hybrid DFT (HSE06) run on InAl3As4 in P-43m, Al-site Re, ordered phase of the alloy finished: nearest-neighbour Re–As distance, charge state -1 = 2.42 Å, off-centre displacement of the Re atom at charge -1 = 0.06 Å